First-principles data

polar orthorhombic (Pca21) ZrO2 with Al on 6.25% of the cation sites and compensating vacancies on 1.56% of the O sites, (001) film at -1% biaxial strain, one quasi-random Zr30Al2O63 cell, single domain, axis 1 the long one and 3 along the polarization as counted from fluorite | r2SCAN+rVV10 (remark: not checked against measurements) | elastic constant C11 348 GPa | elastic constant C22 389 GPa | elastic constant C33 401 GPa | elastic constant C23 136 GPa | elastic constant C13 103 GPa | elastic constant C12 147 GPa
Mo(CO)6-treated amorphous TiO2 (4.1 OH/nm², Mo(CO)5 adsorbed, CO released), H2 adsorbed, surface cell area 1.46 nm² | transition-state theory on HSE06-D3(BJ)//r2SCAN+rVV10 (remark: not checked against measurements; one patch of a glass that a learned potential made) | log10 of the rate constant of molecular desorption in s⁻¹ (150 °C) 12.4 | log10 of the rate constant of molecular desorption in s⁻¹ (250 °C) 12.4 | log10 of the rate constant of molecular desorption in s⁻¹ (350 °C) 12.4 | log10 of the rate constant of molecular desorption in s⁻¹ (450 °C) 12.4
SiMe3(NMe2) adsorbed on fluorinated bixbyite In2O3(111), with 3.4 bridging F per nm², adsorbed without dissociation, 0.56/nm² | HSE06-D3//r2SCAN+rVV10 (remark: not checked against measurements) | adsorption energy (negative if bound) -1.37 eV
SiH2Cl2* → SiHCl2* + H* on Si/Ti-terminated Ti5Si3(0001) | RPBE//rev-vdW-DF2 (remark: its magnetic state may differ from rev-vdW-DF2's; the program warned about an electronic state; the saddle has no imaginary mode on a rigid slab; it probably has a faster way to split) | activation barrier from the adsorbed reactant 0.44 eV
MoOI2 adsorbed on Mo(111) | rev-vdW-DF2 (remark: this method missed its lab check; a bond is so stretched that an adsorbate may be little more than its pieces) | adsorption energy (negative if bound) -7.35 eV | formation energy (against Mo(s), HI(g), H2O(g) and H2(g)) -6.40 eV
low-density non-crystalline InGaZnO4 (mass density 5.24 g/cm³), O atom (bonded to 2 In and 1 Zn; 3.65 Å from the defect) at an O vacancy (charge 0; the missing O was bonded to 1 In, 1 Ga and 1 Zn; nearest metals Zn at 1.7 Å, In at 1.7 Å, Ga at 2.8 Å, In at 3.1 Å and Ga at 3.3 Å) | r2SCAN (remark: such values missed their lab check; a learned potential made the glass; the sign means little, as η is near 1) | quadrupole coupling C_Q of ¹⁷O 4.46 MHz | field-gradient asymmetry η 0.91
cubic SiC (3C, F-43m) with 3.12% of the carbon atoms replaced by arsenic (1.5×10²¹ cm⁻³), neutral dopants in a periodic supercell, undoped r2SCAN lattice parameters, without SOC | TASK on r2SCAN geometries (remark: not checked against measurements) | shift on doping of the lowest level into which the conduction band edge splits -0.462 eV | spectral weight of the lowest level into which the conduction band edge splits 33 % | shift on doping of the second-lowest level into which the conduction band edge splits 0.021 eV | spectral weight of the second-lowest level into which the conduction band edge splits 66 %
ordered Hf0.5Zr0.5O2 [No. 7], Cu_Hf defect, polar orthorhombic phase, Hf and Zr in alternate (001) planes, charge -1, spin 1, about C1 symmetry, nucleus: Cu with 5 O at 1.93 to 2.09 Å, part of the defect and with the most spin | HSE06 (remark: transition-metal guests' couplings missed their lab check; much of the isotropic part may be the PAW potential's error; the orbital term is left out, and may be large) | principal ⁶³Cu hyperfine value (smallest in size) -249 MHz | principal ⁶³Cu hyperfine value (middle in size) -305 MHz | principal ⁶³Cu hyperfine value (largest in size) -320 MHz | core-polarization part of the isotropic ⁶³Cu hyperfine coupling -156 MHz
organosilicate glass (SiCOH) with CH3/Si = 1/3 (Si30C10O55H30 model), one CH4 molecule, site of lowest insertion energy in one supercell, nearest atom of the unperturbed glass 2.52 Å from its center, tightest contact H–H 2.38 Å | r2SCAN+rVV10 (remark: not checked against measurements; the glass is a bond-switching model) | solution energy (from the free gas, negative if bound) -0.29 eV | zero-point correction to the solution energy 0.04 eV
N(CH3)2-covered Ru/Si-terminated RuSi(110) in the CsCl structure, supercell area of 0.97 nm² | RPBE//rev-vdW-DF2 (remark: not checked against measurements) | mean formation energy per adsorbate (1.0 per nm², against CH4(g), NH3(g) and H2(g)) 2.69 eV | mean formation energy per adsorbate (2.1 per nm², against CH4(g), NH3(g) and H2(g)) 2.69 eV | mean formation energy per adsorbate (3.1 per nm², against CH4(g), NH3(g) and H2(g)) 2.85 eV | mean formation energy per adsorbate (4.1 per nm², against CH4(g), NH3(g) and H2(g)) 2.90 eV | mean formation energy per adsorbate (5.1 per nm², against CH4(g), NH3(g) and H2(g)) 3.12 eV
gas-phase ion-pair formation e⁻ + Nb(OEt)4 → Nb(OEt)3⁺ + OEt⁻ + e⁻ | B2GP-PLYP-D3(BJ)//ωB97X-D3(BJ) (remark: not checked against measurements) | thermochemical threshold energy at 0 K 7.69 eV
V3P [No. 86] | rev-vdW-DF2 | volume 13 Å³/atom